First-principles data

[Fe(C6H5N3)(H2O)5]³⁺(aq) + C6H5N3(aq) ⇌ [Fe(C6H5N3)2(H2O)4]³⁺(aq) + H2O, ligand, in any protonation state: benzotriazole | r²SCAN-D4/SMD//B3LYP-D4 with 12 explicit outer waters (remark: the same calculation in ωB97M-V/SMD missed its lab check; the method's mean absolute error on like measurements is 2.9 log units) | common logarithm of the equilibrium binding constant at 25 °C: 0.7
the gas-phase ligand exchange PtF6 + Ga(CH3)3 → Pt(CH3)F5 + Ga(CH3)2F | PW6B95-D3(BJ)//ωB97X-D3(BJ) (remark: not checked against measurements; a species has a lower, rearranged form; strong spin-orbit coupling is left out; a species is a high-lying triplet, not what would really form) | enthalpy of reaction at 298 K: -238.4 kJ/mol